Calculated properties

At the binary-encounter-Bethe (BEB) theory on G0W0 levels//ωB97X-D3(BJ) level, gaseous AuCl (name: gold monochloride) (remark: not checked against measurements) shows a total electron-impact ionization cross section at 12 eV of 0.501 Å², a total electron-impact ionization cross section at 15 eV of 2.03 Å², a total electron-impact ionization cross section at 20 eV of 4.48 Å², a total electron-impact ionization cross section at 30 eV of 7.52 Å², a total electron-impact ionization cross section at 50 eV of 9.83 Å² and a total electron-impact ionization cross section at 70 eV of 10.3 Å². According to ωB97M-V/SMD//B3LYP-D4, H₃PO₄-mediated Si–O bond scission in the SiO₂ model cluster Si(OH)₂F-OSiH₃ in water (associative pathway, 4 additional explicit waters, etchant concentration 1 mol/L) (remark: this method missed its lab check) has a ΔE‡_elec(gas) contribution to ΔG‡ (25 °C) of -34.2 kJ mol⁻¹, an implicit solvation term in ΔG‡ (25 °C) of 27.4 kJ mol⁻¹, a ZPE part of the Gibbs barrier (25 °C) of 10.8 kJ mol⁻¹, a thermal enthalpy contribution to ΔG‡ at 25 °C of -3.7 kJ mol⁻¹ and a −TΔS‡ at 25 °C of 63.4 kJ mol⁻¹. At the PBEsol on rescaled r2SCAN geometries level, an unsupported nanowire of diameter 1.05 nm with its axis along [110], made of PtAl₂ (platinum dialuminide) (Fm3̄m) (21 atoms per unit cell, composition Al₁₄Pt₇) (remark: partly reconstructed from the ideal cut) shows a DOS at EF of 0.465 states/(eV atom). According to ωB97X-D3(BJ), the transition state for the oxidative addition reaction Ir(CH₂CHCH₂)(CO)₃ + HI → IrH(CH₂CHCH₂)I(CO)₃ in the gas phase (reaction path with spin multiplicity 1) has an imaginary-mode wavenumber (magnitude) of 69 cm^-1 and a Hirshfeld charge of the first reactant fragment of 0.03 e. According to r2SCAN ΔSCF, a Pd-on-Si substitution in 4H-carborundum (4H polytype, charge +2, on the Si site with 4 C at 1.89 to 1.90 Å, atom: Si with 4 C at 1.87 to 1.90 Å, 3.1 Å from the defect) (remark: such values missed their lab check; the frozen core may make Si's shifts 10 to 20% too large) has a Si 2p BE shift referenced to the same crystallographic site in the pristine host of 0.74 eV, a Si 2p core-level binding energy shift relative to the average over Si sites in the perfect crystal of 0.76 eV, a Si 2p initial-state CLS vs. the equivalent site in defect-free bulk of 0.80 eV and a ΔEB(Si 2p) due to final-state effects (vs. the same site in the pristine host) of -0.06 eV. At the r2SCAN level, a pair made of an Ag-on-Zn substitution and a N-on-O substitution in wurtzite zinc(II) oxide (charge -1, C3v symmetry, local vibrational mode: the only one, 2-fold degenerate) (remark: its lab check passed, but had no case like this) shows a Δω_harm (¹⁴N → ¹⁵N at the defect N) of -17.5 cm^-1. According to G0W0@ωB97X-D3(BJ)//ωB97X-D3(BJ), gaseous Ti(SiH3)Cl3 (name: trichloro(silyl)titanium) (remark: not checked against measurements) has a negative of the energy of occupied level 1 relative to vacuum, counted from the highest, degenerate levels grouped of 9.8 eV, a negative of the energy of occupied level 2 relative to vacuum, counted from the highest, degenerate levels grouped of 11.9 eV, a negative of the energy of occupied level 3 relative to vacuum, counted from the highest, degenerate levels grouped of 12.3 eV, a negative of the energy of occupied level 4 relative to vacuum, counted from the highest, degenerate levels grouped of 12.7 eV, a negative of the energy of occupied level 5 relative to vacuum, counted from the highest, degenerate levels grouped of 13.1 eV and a negative of the energy of occupied level 6 relative to vacuum, counted from the highest, degenerate levels grouped of 13.3 eV. According to PBEsol ΔSCF on r2SCAN+rVV10 geometries, a surface Cu atom (bonded to 9 Cu, and to C and Co of the adsorbate; 0.1 Å above the adsorbate-free surface's top heavy atom; one of 2 alike) beside the adsorbed product of the step CCTBA → CO* + C11H10Co2O5* (CCTBA dissociates at its Co-C bond) on adsorbate-free Cu (111) facet (surface coverage 1.14 nm⁻²) (remark: its lab check passed, but had no case like this; the product may have lower forms) has a Cu 2p3/2 core-level binding energy (CLBE, Fermi-level reference, aligned to one measured peak) of 932.83 eV and a Cu 2p3/2 binding energy shift relative to the substrate peak of 0.02 eV. At the r2SCAN+rVV10 level, rock salt GaN with Li on 16.7% of the cation sites and Ta on 16.7% of the cation sites (stress-free, one quasi-random Ga32Li8Ta8N48 cell) (remark: this method missed its lab check) shows an energy referenced to the wurtzite polymorph of 262.1 meV per formula unit. At the HSE06 on r2SCAN+rVV10 geometries level, monoclinic (P21/c) ZrO2 with Ba on 3.12% of the cation sites and W on 3.12% of the cation sites (stress-free, one quasi-random Zr30BaWO64 cell) (remark: not checked against measurements) shows a computed Eg (counting any defect levels) of 3.54 eV. According to HSE06, a pair made of a C-on-O substitution and a F-on-O substitution in ordered Hf₀.₅Zr₀.₅O₂ (Pc) (polar orthorhombic phase, Hf and Zr in alternate (001) planes, charge 0, spin 1/2, on the O site with 1 Hf and 2 Zr at a mean 2.11 Å and the O site with 2 Hf and 2 Zr at a mean 2.19 Å, about C1 symmetry, nucleus: C with 2 Hf at 2.15 to 2.26 Å and 2 Zr at 2.20 to 2.22 Å, part of the defect and with the most spin) (remark: this charge is never the stable one) has a smallest-magnitude principal value of the ¹³C hyperfine tensor of -28.0 MHz, a principal ¹³C hyperfine coupling constant of intermediate magnitude of -29.2 MHz, a ¹³C hyperfine principal value Azz (largest in magnitude) of 146 MHz and a core-polarization contribution to the ¹³C isotropic hyperfine coupling constant of -67.9 MHz. At the PBEsol on HSE06 geometries level, an N vacancy (charge 0; spin moment 1 μB; 6.1 Å into the Al0.25Ga0.75N from the interface at the Ga face (0001) of GaN; nearest its centre are Ga at 1.9 Å, Ga at 1.9 Å and Ga at 1.9 Å) in a stack of epitaxial Al₀.₂₅Ga₀.₇₅N on GaN(0001) with no misfit strain relaxation (remark: atoms' shifts narrowly missed their lab check; one small model of the interface; the alloy is an ordered stand-in) shows an initial-state N 1s binding-energy shift caused by the defect (mean over 2 atoms 3.1 Å from the defect's centre, the highest in value of 3 sorts there) of 0.15 eV, a defect-induced Ga 2p BE shift in the initial-state approximation (one atom, 3.2 Å from the defect center) of 0.02 eV, a defect-induced ΔEB(N 1s) (initial state, averaged over 2 atoms 3.2 Å from the defect center) of -0.01 eV, a defect-induced initial-state N 1s binding-energy shift for one atom 3.3 Å from the defect center (lower-valued of 2 site types at that distance) of -0.13 eV and an average initial-state N 1s BE shift due to the defect for the 2 atoms in the higher-valued of 2 groups 3.3 Å from its center of -0.01 eV. According to PBEsol, the band of the bend of OH bonded to Si (mixed with the bend of OH bonded to Ru and Si; the higher in wavenumber of 2 such; one mode per cell) at the reacting site after the step O-Ru(C5H5)* + H2O → O-Ru(OH)* + CpH (earlier: RuCp2 binds at O-H and loses Cp as CpH) on alpha-cristobalite SiO₂ (101) surface carrying 4.9 × 10¹⁴ single silanols/cm² (in-plane cell area of 1.6 nm²) (remark: such values missed their lab check in r2SCAN+rVV10; the product may have lower forms) has a harmonic vibrational frequency of 939 cm^-1. According to binary-encounter-Bethe (BEB) theory on Hartree-Fock orbitals with an ωB97M-V threshold, gaseous Nb(SiMe3)Cl4 (name: tetrachloro(trimethylsilyl)niobium) (remark: not checked against measurements) has a total electron-impact ionization cross section at 70 eV of 27.4 Å², a total electron-impact ionization cross section at 100 eV of 26.5 Å², a total electron-impact ionization cross section at 200 eV of 20.7 Å², a total electron-impact ionization cross section at 500 eV of 12.0 Å² and a total electron-impact ionization cross section at 1000 eV of 7.20 Å². According to PBEsol, the band of the skeletal bend at C bonded to O and three W (mixed with the W-C stretch of C bonded to O and three W; skeletal bend at W bonded to C, O and 10 W; one mode per cell) at the reacting site after the step Ru(dmbd)(CO)3 → Ru(dmbd)(CO)2* + CO* (dmbd = 2,3-dimethylbutadiene) on bare (110)-oriented W (in-plane cell area of 1.1 nm²) (remark: not checked against measurements; the product may have lower forms) has an infrared intensity per cell for polarization perpendicular to the surface of 0.0 km/mol. At the r2SCAN on HSE06 geometries level, a pair made of a H interstitial and a H interstitial in C-type yttrium(III) oxide (charge +1, spin 1/2, about C1 symmetry, nucleus: O with 4 Y at 2.26 to 2.33 Å and 1 H at 2.40 Å, 2.4 Å from the atom with the most spin) (remark: this charge is never the stable one) shows a CQ(¹⁷O) of -1.30 MHz and a Voronoi spin population of the atom of 0.074 electrons.